## OH-covered m-HfO2(001) with 7.6 nm⁻² bridge-bonded OH, etch step *Hf + *OH + HBr(g) → *Hf-Br + H2O(g) (HBr turning OH into H2O), cell area 1.06 nm²
ωB97M-V//r2SCAN+rVV10 results
remark: not checked against measurements
adsorption energy before reaction (negative if bound): -0.38 eV
reaction energy (from the separated reactants to the separated products): 0.11 eV

## gas-phase DEA channel YCl3(AsH3) + e⁻ → YCl3⁻ + AsH3
B2GP-PLYP-D3(BJ)//ωB97X-D3(BJ) results
remark: not checked against measurements
thermochemical threshold energy at 0 K: -0.64 eV

## PCl3 adsorbed on amorphous Al2O3 with 7.2 OH per nm², coverage 0.90 per nm², intact
r2SCAN+rVV10 results
remark: one small patch, and a learned potential made the glass; the surface is metastable, as it has a lower form; at best metastable, as a reacted form is lower in r2SCAN+rVV10
shortest hydrogen bond (O-H···Cl, from the surface's H to the acceptor): 2.52 Å
largest change in P-Cl bond length on adsorption: 0.088 Å

## 0.5 ML O(3-fold hollow)/Mo(110)-(2×1), F atom (bonded to Mo; F-Mo 1.86 Å) of intact adsorbed MoF6, 0.89 nm⁻² coverage
PBEsol ΔSCF on r2SCAN+rVV10 geometries results
remark: its lab check passed, but had no case like this; partly dissociated, with a bond stretched by over 18%; at best metastable, as a reacted form is lower; a bond of the surface opens
core-level F 1s binding energy (from the Fermi level, calibrated to one measured line): 683.72 eV

## Ba-doped polar orthorhombic HfO2 (Pca2₁) with Ba on 6.25% of cation sites and charge-compensating vacancies on 3.12% of O sites, (001) film, equibiaxial strain +2%, one SQS realization, cell contents Hf30Ba2O62
r2SCAN+rVV10 results
mean Born effective charge of Ba: 2.83 e
mean Born effective charge of Hf: 5.15 e
mean Born effective charge of O: -2.59 e

## Al(dmap)I adsorbed on Al/Ni-terminated NiAl(110), dmap: 1-dimethylamino-2-propoxide
rev-vdW-DF2 results
shortest bond from adsorbate Al to surface Ni: 2.31 Å
shortest bond from adsorbate Al to surface Al: 2.86 Å
shortest bond from adsorbate O to surface Al: 1.95 Å
longest C-C bond length within the adsorbate: 1.53 Å
Al-O bond length within the adsorbate: 1.84 Å
C-O bond length within the adsorbate: 1.44 Å

## gas-phase electron-impact dissociative ionization e + ZrCl2(NH2)2 → ZrCl2(NH2)⁺ + NH2 + 2e
r2SCAN-D4//ωB97X-D3(BJ) results
remark: not checked against measurements
thermochemical threshold energy at 0 K: 11.15 eV

## a shorted capacitor of tetragonal (P4mm) PbTiO3 (001) between V(001) electrodes, 16 cation planes thick, ending in TiO2 below and PbO above, bcc V strained to fit the film, abrupt single-domain model, polarized toward the top interface
RPBE on r2SCAN+rVV10 geometries results
remark: the same calculation in HSE06 missed its lab check; the electrode is strained by up to 7.9%; carriers spilled into the film in r2SCAN+rVV10, so barriers and fields reflect a pinned band edge, not the interface
electron barrier (interface that the polarization points away from): -0.05 eV
electron barrier (interface that the polarization points toward): 0.03 eV
hole barrier (interface that the polarization points away from): 1.86 eV
hole barrier (interface that the polarization points toward): 1.78 eV